DFT results

- amorphous HfLaSiBaON (21.6 at.% Hf, 10.4 at.% La, 3 at.% Si, 2.2 at.% Ba, 53.9 at.% O and 8.8 at.% N): r²SCAN+rVV10 (remark: a learned potential made the glass; this method failed its lab check; its conductivities tend to be low) Allen-Feldman thermal conductivity at 300 K 0.696 W/(m K), thermal diffusivity at 300 K 0.312 mm²/s
- amorphous Te-Se-P (26 at.% Se and 9 at.% P, balance Te): r²SCAN+rVV10 (remark: a learned potential made the glass) density 5.195 g/cm³, Young's modulus 18.164 GPa, mean coordination 2.243, mean bond length 2.657 Å, formation energy 0.100 eV/atom